DFT results

When a sheet of HfTaSe4 (P2/m) (1 layer) is calculated with PBE+D3(BJ), the work function φ is 4.80 eV.

When substitutional Zr on the Sn site (Zr_Sn) in SnPtSe₄ (P-3m1, No. 164) (1 in every 4 substituted) is calculated with PBE+D3(BJ), the DOS within ~0.4 eV of EF is 0.263 states/eV per atom.

We ran WC on a neutral native Ge interstitial (Geᵢ) in GeSi₁₁ (P3m1, No. 156) (36-atom host supercell, Si-rich regime) (remark: doubtful: it includes the strain energy of another functional's geometry) and found that its formation enthalpy is 2.54 eV.

When a 2D form of BiSbSeTe₂ (P2₁/m, No. 11) (N = 3 layers) is calculated with PBE+D3(BJ), the calculated direct gap Eg,dir is 0.451 eV.

When the (11-20) surface plane of Nb₂C (P-3m1, No. 164) (thickness t = 4.7 Å) is calculated with PBE, the work function φ is 3.45 eV.

We ran HSE06 on the (11-20) surface plane of PbSnSTe (R3m, No. 160) (thickness t = 8.6 Å) and found that its VBM depth below vacuum is 4.77 eV.

When the (100) surface plane of VW (Cmmm, No. 65) (thickness t = 7.7 Å) is calculated with PET-OMAD-S (machine-learned potential), the E_surf is 3.59 J/m².

When InGa₂Al₃P₆ (Cm, No. 8) is calculated with MACE-MPA-0+D3(BJ) (machine-learned potential), the enthalpy of formation is -0.44 eV per atom.

When the (001) surface plane of scheelite ZrGeO₄ (thickness t = 7.9 Å) is calculated with PBEsol, the VBM depth below vacuum is 7.53 eV.

We ran PBEsol on the (100) surface plane of InBi (P4/nmm, No. 129) (thickness t = 7.3 Å) and found that its work function φ is 4.03 eV.

When a neutral missing Ga atom (v_Ga) in InGaAsSb (R3m, No. 160) (28 atoms per supercell) is calculated with PBE (remark: doubtful), the cell spin magnetic moment is 0.084 μB and the maximum atom-resolved spin moment is 0.010 μB.

When substitutional Ga on the In site (Ga_In) in Li₂PdIn (F-43m, No. 216) (1 in every 8 substituted) is calculated with PBEsol, the DOS within ~0.4 eV of EF is 0.372 states/eV per atom.